Calculations on rutile TiO2 ((001) film strained 25% of the way to the lattice of RhO2, space group P42/mnm, the ideal rutile cell's axes a ≤ b) with r²SCAN+rVV10 (remark: not checked against measurements) yield a unit-cell edge length a of 4.556 Å, a cell parameter along the b axis of 4.556 Å, a c-axis length of 2.963 Å and a volume per f.u. of 30.75 Å³. With rev-vdW-DF2, we obtain for Ti(CH3CH(CH3)O) adsorbed on Al-terminated γ-TiAl(110) a Bader charge on the adsorbate (net) of -0.05 e, a change in work function due to adsorption of one adsorbate per 1.37 nm² of -0.62 eV and a highest harmonic vibrational frequency of the adsorbate of 3016 cm⁻¹.